HSE06+rVV10 on r2SCAN+rVV10 geometries run on single Cu atom on freestanding monolayer 1H-WS2 with an O_S substitutional defect in the upper face (remark: not checked against measurements) finished: barrier to pass through the sheet from where it lands (from above) = 4.69 eV, barrier to pass through the sheet from where it lands (from below) = 4.77 eV
RPBE on rev-vdW-DF2 geometries run on Zn single atom + V_S(top) in free-standing 1H-TaS2 monolayer (remark: not checked against measurements) finished: barrier to pass through the sheet from where it lands (from above) = 3.70 eV, barrier to pass through the sheet from where it lands (from below) = 3.02 eV
HSE06+rVV10 on r2SCAN+rVV10 geometries run on one Y atom on free-standing monolayer h-BN with a four-atom hole (one B and its three neighbours) (remark: not checked against measurements; leaving the opening costs more) finished: barrier to pass through the sheet from where it lands = 0.03 eV
r2SCAN+rVV10 on rev-vdW-DF2 geometries run on one Sb atom on free-standing monolayer 1H-NbS2 with one S vacancy in the upper face (remark: not checked against measurements; noisy, as this method makes the sheet falsely magnetic) finished: barrier to pass through the sheet from where it lands (from above) = 4.00 eV, barrier to pass through the sheet from where it lands (from below) = 3.82 eV
r2SCAN+rVV10 on rev-vdW-DF2 geometries run on one Li atom on suspended single-layer 1H-TaS2 containing one Ta vacancy (remark: not checked against measurements; a trap on the path costs more to leave; noisy, as this method makes the sheet falsely magnetic) finished: barrier to pass through the sheet from where it lands = 0.30 eV
r2SCAN+rVV10 run on one Al atom on free-standing pristine monolayer h-BN, at 4% biaxial tension (remark: not checked against measurements) finished: barrier to pass through the sheet from where it lands = 4.70 eV
r2SCAN+rVV10 run on lone Na atom on a substrate-free h-BN monolayer with a four-atom hole left by taking out one N and its three nearest neighbours (remark: not checked against measurements; leaving the opening costs more) finished: barrier to pass through the sheet from where it lands = 0.01 eV, barrier to pass through the sheet from its deepest site = 0.17 eV
RPBE on r2SCAN+rVV10 geometries run on one Sb atom on free-standing monolayer 1H-WS2 with two neighbouring S vacancies in the upper face (remark: not checked against measurements) finished: barrier to pass through the sheet from where it lands (from above) = 6.83 eV, barrier to pass through the sheet from where it lands (from below) = 4.50 eV
r2SCAN+rVV10 run on one Sn atom on free-standing monolayer 1H-WSe2 with one Se vacancy in the upper face (remark: not checked against measurements; assumes that the spin changes freely) finished: barrier to pass through the sheet from where it lands (from above) = 6.36 eV, barrier to pass through the sheet from where it lands (from below) = 4.12 eV
r2SCAN+rVV10 run on Mn single atom + V_S(top) + V_S(bottom), same column, in free-standing 1H-WS2 monolayer (remark: not checked against measurements; assumes that the spin changes freely) finished: barrier to pass through the sheet from where it lands = 4.16 eV
r2SCAN+rVV10 run on Ga single atom + V_Se(top) + V_Se(bottom), same column, in free-standing 1H-MoSe2 monolayer (remark: not checked against measurements) finished: barrier to pass through the sheet from where it lands = 2.01 eV
r2SCAN+rVV10 run on one Mo atom on a free-standing 1H-WSe2 sheet with a WSe3 vacancy complex cut from the top side, three Se neighbours of the missing W being absent (remark: not checked against measurements; a trap on the path costs more to leave; leaving the opening costs more) finished: barrier to pass through the sheet from where it lands (from above) = 1.00 eV, barrier to pass through the sheet from where it lands (from below) = 0.23 eV
RPBE on r2SCAN+rVV10 geometries run on one tin atom on an unsupported hexagonal BN monolayer with a 21.8° tilt boundary of five- and seven-membered rings, with B-B bonds (remark: not checked against measurements) finished: barrier to pass through the sheet from where it lands (from above) = 5.40 eV, barrier to pass through the sheet from where it lands (from below) = 5.12 eV
HSE06+rVV10 on r2SCAN+rVV10 geometries run on one Cu atom on a perfect, vacancy-free 1H-WSe2 ML sheet (freestanding) (remark: not checked against measurements) finished: barrier to pass through the sheet from where it lands = 2.36 eV
RPBE on r2SCAN+rVV10 geometries run on one Mo adatom on 6% biaxially tensile-strained free-standing monolayer 1H-MoS2 with two S vacancies, one on each face, as near as they can be (remark: not checked against measurements; assumes that the spin changes freely; leaving the opening costs more) finished: barrier to pass through the sheet from where it lands = 1.18 eV
HSE06+rVV10 on r2SCAN+rVV10 geometries run on one Ti atom on free-standing monolayer 1H-WSe2 with two neighbouring Se vacancies in the upper face (remark: not checked against measurements; the top is a crossing of two electronic states) finished: barrier to pass through the sheet from where it lands (from above) = 3.68 eV, barrier to pass through the sheet from where it lands (from below) = 0.58 eV